Simulation summary

crystal  symmetry  system  theory  remark  result
SnAgNi2(100)  Ama2, No. 40  8.8-Å-thick slab  r2SCAN+SOC  -  electronic DOS in a window of about ±0.2 eV centered on the Fermi energy 0.705 states/eV per atom
Ir2FeMg  Fm-3m, No. 225  -  r²SCAN  -  electronic DOS in a window of about ±0.2 eV centered on the Fermi energy 0.371 states/eV per atom; average Fermi velocity 5.723 10⁵ m/s; spin polarisation of the electronic states near the Fermi level 47.76 %; isotropic shear modulus μ (Hill approximation) 107.4 GPa; polycrystalline Young's modulus (Hill) 275.3 GPa; elastic constant C11 311.9 GPa
Mo5W4Zr  P4/mmm, No. 123  -  GGA-PBEsol  -  electronic DOS in a window of about ±0.2 eV centered on the Fermi energy 0.573 states/eV per atom
Zr2Fe2CSi2  C2/m, No. 12  -  GGA-PBEsol  -  electronic DOS in a window of about ±0.2 eV centered on the Fermi energy 0.473 states/eV per atom
Sn2Al3CoZr3(10-10)  P-62m, No. 189  18.1-Å-thick slab  GGA-PBEsol  -  electronic DOS in a window of about ±0.2 eV centered on the Fermi energy 0.651 states/eV per atom; spin polarisation of the electronic states near the Fermi level -2.53 %; maximum local spin moment 0.619 Bohr magnetons
MgB(11-20)  R-3m, No. 166  6.2-Å-thick slab  GGA-PBEsol  doubtful  electronic DOS in a window of about ±0.2 eV centered on the Fermi energy 0.355 states/eV per atom
TiNbNi2Zn2  P-3m1  (10-10) surface, 14.7 Å film  r2SCAN+rVV10  -  electronic DOS in a window of about ±0.2 eV centered on the Fermi energy 0.681 states/eV per atom
Sc3Ru2Ni  P4/mmm  (110) surface, 4.5 Å film  HSE  -  electronic DOS in a window of about ±0.2 eV centered on the Fermi energy 0.386 states/eV per atom
NiPd2Pt2Fe4  -  (100) slab, approximately 11 Å thick, indexed in the ordered unit cell, with Mn on the outermost Pd sites  r²SCAN  -  electronic DOS in a window of about ±0.2 eV centered on the Fermi energy 0.653 states/eV per atom; spin polarisation of the electronic states near the Fermi level -52.22 %; maximum local spin moment 4.017 Bohr magnetons
Mo2V3  R-3m, No. 166  -  GGA-PBEsol  -  electronic DOS in a window of about ±0.2 eV centered on the Fermi energy 0.854 states/eV per atom; isotropic shear modulus μ (Hill approximation) 75.00 GPa; polycrystalline Young's modulus (Hill) 203.0 GPa; elastic constant C11 328.5 GPa; elastic constant C12 175.1 GPa; elastic constant C13 195.0 GPa
Ni7Cu2  P-31m  (11-20) surface, 4.3 Å film  r²SCAN  -  electronic DOS in a window of about ±0.2 eV centered on the Fermi energy 0.947 states/eV per atom; spin polarisation of the electronic states near the Fermi level -67.60 %; maximum local spin moment 0.886 Bohr magnetons
L12 Ir3Ta(311)  -  4.7-Å-thick slab  MS-PBEl  -  electronic DOS in a window of about ±0.2 eV centered on the Fermi energy 0.879 states/eV per atom
AuPdLaGe2(100)  P4/nmm, No. 129  4.4-Å-thick slab  HSE12  -  electronic DOS in a window of about ±0.2 eV centered on the Fermi energy 0.454 states/eV per atom
SnV  I4/mmm, No. 139  -  r²SCAN  -  electronic DOS in a window of about ±0.2 eV centered on the Fermi energy 0.730 states/eV per atom; average Fermi velocity 3.143 10⁵ m/s
Ca6ZnGa  I4/mmm  -  LDA  -  electronic DOS in a window of about ±0.2 eV centered on the Fermi energy 0.788 states/eV per atom
InAuPt2La3Mg2(010)  Amm2, No. 38  19.7-Å-thick slab  HSE  -  electronic DOS in a window of about ±0.2 eV centered on the Fermi energy 0.601 states/eV per atom
Mo3V2Nb4(10-10)  P-3m1, No. 164  3.9-Å-thick slab  HISS  -  electronic DOS in a window of about ±0.2 eV centered on the Fermi energy 0.920 states/eV per atom
CaLa4Y  P4/mmm  -  r2SCAN+SOC  -  electronic DOS in a window of about ±0.2 eV centered on the Fermi energy 1.321 states/eV per atom
Y3Ge2  P4/mbm  -  GGA-PBEsol  -  electronic DOS in a window of about ±0.2 eV centered on the Fermi energy 0.856 states/eV per atom
IrMo(110)  P4/mmm, No. 123  9.7-Å-thick slab  LDA  -  electronic DOS in a window of about ±0.2 eV centered on the Fermi energy 1.014 states/eV per atom
tin carbide(11-20)  R-3m, No. 166  7.1-Å-thick slab  LDA  -  electronic DOS in a window of about ±0.2 eV centered on the Fermi energy 0.163 states/eV per atom
GaPdY2  Fm-3m, No. 225  -  rMS-RPBEl  -  electronic DOS in a window of about ±0.2 eV centered on the Fermi energy 0.636 states/eV per atom; average Fermi velocity 4.796 10⁵ m/s
ZnPtSr2(010)  P21/m, No. 11  8.8-Å-thick slab  vdW-DF2  -  electronic DOS in a window of about ±0.2 eV centered on the Fermi energy 0.478 states/eV per atom
SrAg2Al2  P4/nmm  -  SG4  -  electronic DOS in a window of about ±0.2 eV centered on the Fermi energy 0.496 states/eV per atom